First-principles data

the trigonal HfSe2(0001)/hexagonal GaN(0001)A interface was studied in r2SCAN+rVV10 with HSE06 band edges, where its valence offset (film less substrate) equals 2.58 eV and its conduction offset (film less substrate) equals 0.38 eV.